Computed values

| Formula | System | Theory | Remark | Lower bound of log10 of the oxidized-Ru-to-SiOCH uptake-rate ratio at 150 °C | Lower bound of log10 of the oxidized-Ru-to-SiOCH uptake-rate ratio at 250 °C | Lower bound of log10 of the oxidized-Ru-to-SiOCH uptake-rate ratio at 350 °C | Upper limit of the common logarithm of the ratio of the uptake rate on oxidized ruthenium to that on SiOCH at 150 °C | Upper limit of the common logarithm of the ratio of the uptake rate on oxidized ruthenium to that on SiOCH at 250 °C | Upper limit of the common logarithm of the ratio of the uptake rate on oxidized ruthenium to that on SiOCH at 350 °C |
|---|---|---|---|---|---|---|---|---|---|
| disordered RuO2 layer on Ru(0001), with 3.8 OH per nm² (a model of ruthenium's native oxide) versus methylated amorphous SiO2 (a model of SiOCH), with 2.8 Si-CH3 and 1.4 OH per nm² | initial uptake of tricarbonyl(trimethylenemethane)ruthenium after the inhibitor bis(dimethylamino)dimethylsilane (100 Pa; a full layer wherever it stays), 10 Pa precursor partial pressure | transition-state theory on r2SCAN+rVV10 (no better than guessing on published processes) | this method missed its lab check on sticking probabilities; first steps on ideal surfaces, not a film's selectivity; one patch of a glass that a learned potential made; the limits are for a further step that takes 1 s or no time; the slab may have a lower form; this approach missed its lab check on selectivity; uptake on SiOCH may be too high; uptake on oxidised Ru is rough | -2.8 | -1.5 | -1.4 | 5.6 | 4.4 | 3.6 |